First-principles data

Crystal & System & Method & Remark & Electric quadrupole coupling constant C_Q of the O-17 nucleus [MHz] \\
\hline
amorphous InGaZnO4 (cooled at 270 K/ps) & O atom (bonded to 3 In and 1 Zn; 2.86 Å from the defect) at an O vacancy holding one H (charge -1; as H on metal; the missing O was bonded to 2 In and 2 Zn; nearest metals Zn at 1.8 Å, In at 2.1 Å, Zn at 2.1 Å, In at 2.4 Å and Ga at 3.3 Å) & HSE06 on r2SCAN geometries & such values missed their lab check; a learned potential made the glass; it may ionize in a larger cell; metals trap two of the electrons, and in HSE06 such forms are almost never as stable as charge +1 & -1.61 \\